DFT results

crystal & system & method & remark & result \\
\hline
gas-phase ligand-exchange reaction ScBr3 + Al(C2H5)3 → Sc(C2H5)Br2 + Al(C2H5)2Br & - & ωB97X-D3(BJ) & - & molar reaction entropy ΔrS at T = 298 K and p = 1 bar 17.0 J/(mol K); ΔZPE of reaction -1.7 kJ mol⁻¹ \\
the gas-phase protolysis Mo(OH)3F3 + H2O → Mo(OH)4F2 + HF & - & ωB97X-D3(BJ) & - & molar reaction entropy ΔrS at T = 298 K and p = 1 bar 0.3 J/(mol K); ΔZPE of reaction -1.1 kJ mol⁻¹ \\
homogeneous gas-phase protolytic reaction between InF3 and HBr producing InBrF2 and HF & - & ωB97X-D3(BJ) & - & molar reaction entropy ΔrS at T = 298 K and p = 1 bar 3.7 J/(mol K); ΔZPE of reaction 5.9 kJ mol⁻¹ \\
homogeneous gas-phase protolytic reaction between Sn(OH)Cl3 and H2O producing Sn(OH)2Cl2 and HCl & - & ωB97X-D3(BJ) & - & molar reaction entropy ΔrS at T = 298 K and p = 1 bar -2.4 J/(mol K); ΔZPE of reaction -6.3 kJ mol⁻¹ \\
the gas-phase abstraction SiH3N(CH3)2 + F → SiH2N(CH3)2 + HF & - & ωB97X-D3(BJ) & - & molar reaction entropy ΔrS at T = 298 K and p = 1 bar 15.4 J/(mol K); ΔZPE of reaction -0.6 kJ mol⁻¹ \\
the gas-phase ligand exchange PtH3F3 + SiH4 → PtH4F2 + SiH3F & - & ωB97X-D3(BJ) & a species has a lower, rearranged form; a species is a high-lying triplet, not what would really form & molar reaction entropy ΔrS at T = 298 K and p = 1 bar 17.9 J/(mol K); ΔZPE of reaction -3.9 kJ mol⁻¹ \\
ligand-exchange reaction Cu(acac)2(g) + Al(C2H5)3(g) → Cu(C2H5)(acac)(g) + Al(C2H5)2(acac)(g) & acac: acetylacetonate & ωB97X-D3(BJ) & - & molar reaction entropy ΔrS at T = 298 K and p = 1 bar 10.5 J/(mol K); ΔZPE of reaction 1.6 kJ mol⁻¹ \\
gas-phase OA reaction Ir(C2H4)(acac) + SiH2Cl2 → Ir(SiH2Cl)(C2H4)(acac)Cl & acac: acetylacetonate & ωB97X-D3(BJ) & - & molar reaction entropy ΔrS at T = 298 K and p = 1 bar -182.6 J/(mol K); ΔZPE of reaction 7.2 kJ mol⁻¹ \\
gas-phase ligand exchange Si(CH3)3[N(CH3)2] + GeH4 ⟶ SiH(CH3)3 + GeH3N(CH3)2 & - & ωB97X-D3(BJ) & - & molar reaction entropy ΔrS at T = 298 K and p = 1 bar 19.0 J/(mol K); ΔZPE of reaction 3.2 kJ mol⁻¹ \\
gas-phase ligand exchange SiH2(CH3)2 + SiH4 → SiH3CH3 + SiH3CH3 & - & ωB97X-D3(BJ) & - & molar reaction entropy ΔrS at T = 298 K and p = 1 bar 9.1 J/(mol K); ΔZPE of reaction 1.8 kJ mol⁻¹ \\
gas-phase ligand-exchange reaction TaF5 + Ga(CH3)3 → Ta(CH3)F4 + Ga(CH3)2F & - & ωB97X-D3(BJ) & - & molar reaction entropy ΔrS at T = 298 K and p = 1 bar 20.7 J/(mol K); ΔZPE of reaction -0.1 kJ mol⁻¹ \\
formation of PtHBrCl2(CO) from PtCl2(CO) and HBr by gas-phase oxidative addition & - & ωB97X-D3(BJ) & - & molar reaction entropy ΔrS at T = 298 K and p = 1 bar -136.7 J/(mol K); ΔZPE of reaction 7.6 kJ mol⁻¹ \\
the gas-phase oxidative addition Ru(Me-amd)2(CO) + CH3CH2I → Ru(Me-amd)2(C2H5)I(CO) & Me-amd: N,N'-dimethylacetamidinate & ωB97X-D3(BJ) & the path may end in a higher isomer of the product & molar reaction entropy ΔrS at T = 298 K and p = 1 bar -213.3 J/(mol K); ΔZPE of reaction 11.6 kJ mol⁻¹ \\
gas-phase reaction Hf(OMe)4 → Hf(OMe)3 + OMe & - & PBE0-D3(BJ) & not checked against measurements & ΔS of reaction at T = 298 K and p = 1 bar 186 J/(mol K) \\
the gas-phase silylation GaF3 + Si2Cl6 → Ga(SiCl3)F2 + SiCl3F & - & ωB97X-D3(BJ) & - & molar reaction entropy ΔrS at T = 298 K and p = 1 bar 18.9 J/(mol K); ΔZPE of reaction 1.7 kJ mol⁻¹ \\
the gas-phase abstraction Ta((CH3)3CN)(N(CH3)2)3 + CH3 → Ta(CH3C(CH2)(CH3)N)(N(CH3)2)3 + CH4 & - & ωB97X-D3(BJ) & - & molar reaction entropy ΔrS at T = 298 K and p = 1 bar 11.2 J/(mol K); ΔZPE of reaction 1.1 kJ mol⁻¹ \\
homogeneous gas-phase protolytic reaction between SiHCl2I and HI producing SiHClI2 and HCl & - & ωB97X-D3(BJ) & - & molar reaction entropy ΔrS at T = 298 K and p = 1 bar -1.6 J/(mol K); ΔZPE of reaction 1.5 kJ mol⁻¹ \\
homogeneous gas-phase protolytic reaction between Hf(CH3O)2Cl2 and CH3OH producing Hf(CH3O)3Cl and HCl & - & ωB97X-D3(BJ) & - & molar reaction entropy ΔrS at T = 298 K and p = 1 bar -12.1 J/(mol K); ΔZPE of reaction -12.0 kJ mol⁻¹ \\
formation of PtH(CH3)2(PH2) from Pt(CH3)2 and PH3 by gas-phase oxidative addition & - & ωB97X-D3(BJ) & a species has a lower, rearranged form; a species is a high-lying triplet, not what would really form & molar reaction entropy ΔrS at T = 298 K and p = 1 bar -125.9 J/(mol K); ΔZPE of reaction 0.7 kJ mol⁻¹ \\
gas-phase abstraction Rh(EtCp)(CO)2 + Cl → Rh(cyclo[C(CH2CH2)CHCHCHCH])(CO)2 + HCl & - & ωB97X-D3(BJ) & - & molar reaction entropy ΔrS at T = 298 K and p = 1 bar 31.4 J/(mol K); ΔZPE of reaction -22.1 kJ mol⁻¹ \\
gas-phase reaction Hf(CH3O)3Cp + Si(OH)2(OSiH3)2 → Hf(OSi(OH)(OSiH3)2)(CH3O)2Cp + CH3OH & second reactant: a molecular model of a geminal silanol; surface modeled: silica & ωB97X-D3(BJ) & - & molar reaction entropy ΔrS at T = 298 K and p = 1 bar -49.1 J/(mol K) \\
formation of V(CH3O)(OH)Cl3 from VOCl3 and CH3OH via gas-phase addition & - & ωB97X-D3(BJ) & - & molar reaction entropy ΔrS at T = 298 K and p = 1 bar -161.5 J/(mol K); ΔZPE of reaction 2.9 kJ mol⁻¹ \\